First-principles data

triclinic La$_{17}$Sc$_6$SbO$_{36}$ in #1 was studied in DFT-PBEsol, where its volume equals 16 Å³ per atom.
Within DFT-r2SCAN, the (10$\bar{3}$) surface of triclinic Ta$_7$Nb$_8$PbC$_{16}$ in #2 is found to have a surface energy of 1.2 J/m².
CeFe2Si2 in No. 139 was studied in DFT-r2SCAN, where its net magnetic moment equals 1.2 μB per atom.
Hf3AsN in Cmcm was studied in DFT-r2SCAN, where its elongation of the equilibrium shape equals 1.32, its flatness of the equilibrium shape equals 1.03, its share of the equilibrium shape on its main form of face equals 53 %, its mean surface energy of the equilibrium shape equals 1.68 J/m², its formation energy of a 5 nm particle equals -1.108 eV per atom and its sphericity of the equilibrium shape equals 0.90.
Within DFT-HSE06, monoclinic Zn$_2$Sn$_2$SbAs$_3$ in #5 is found to have a calculated least direct gap of 0.51 eV and a calculated band gap with spin-orbit coupling of 0.39 eV.
Within PET-MAD, by classical dynamics at 300 K, hexagonal Ru$_7$B$_3$ in #186 (temperature: 1600) is found to have a linear thermal expansion at 300 K in dynamics under a universal potential of 8.2 10⁻⁶/K.
cubic HfOS in #198 was studied in DFT-r2SCAN, where its electronic permittivity by r2SCAN equals 6.52.
Within DFT-HSE06, cubic Ga$_7$AlAs$_8$ in #216 is found to have a formation energy of -0.5 eV per atom.
The (123) surface of TiTa6W5 in Immm was studied in r2SCAN+rVV10, where its surface energy equals 3.2 J/m².
hexagonal LiCuGa in #194 was studied in DFT-HSE06, where its calculated band gap equals 0.0 eV.
Within DFT-r2SCAN, the (11-1) surface of monoclinic Co4Al13 in C2/m (no spin) is found to have a work function of 4.2 eV.
The (110) surface of orthorhombic Mg$_6$Pt in #63 was studied in DFT-r2SCAN, where its work function equals 3.6 eV.
B$_{i}$ in tetragonal Mg$_3$CdTe$_4$ in #115 was studied in r2SCAN+rVV10, where its binding energy of one added B atom equals -4.46 eV, its volume that one added B atom takes up equals 20.2 Å³ and its change of the cell's net moment with one B atom added equals 1 μB.
Within r2SCAN+rVV10, trigonal Gd$_2$BiI$_2$ in #164 is found to have a volume of 36 Å³ per atom.
The (100) surface of Ga2Si2O7 in C2/c was studied in DFT-r2SCAN, where its surface energy equals 0.9 J/m².
Within DFT-r2SCAN, tetragonal W$_3$B$_2$ in #127 is found to have a formation energy of -0.3 eV per atom.
Neutral V$_{O}$ in cubic perovskite BaZrO$_3$ was studied in DFT-r2SCAN, where its change of the net moment by a vacancy equals 0.00 μB.
Within DFT-r2SCAN, neutral V$_{O}$ in monoclinic Li$_2$CuAlO$_4$ in #10 is found to have a change of the net moment by a vacancy of 2 μB.
The (111) surface of tetragonal Zr$_4$IrCu in #97 was studied in DFT-r2SCAN, where its work function equals 3.8 eV.
The (102) surface of monoclinic HgGeS in #11 was studied in the study of adsorption in HSE06+D4 (starting from r2SCAN's structures), where its adsorption energy of CO by HSE06+D4 equals -0.18 eV.
Within DFT-r2SCAN, monoclinic Pd$_4$AuB in #12 is found to have a shear modulus of 41 GPa and a Young's modulus of 112 GPa.
Within DFT-r2SCAN, hexagonal MnIr$_3$ in #194 is found to have a net magnetic moment of 0.0 μB per atom.
tetragonal AuIn$_3$P$_2$Te$_2$ in #115 was studied in r2SCAN+rVV10, where its formation energy equals -0.3 eV per atom.
The (010) surface of monoclinic Ag$_2$HgSiTeSe$_3$ in #8 was studied in r2SCAN+rVV10, where its adsorption energy of whole H2S in the try's functional equals -0.74 eV.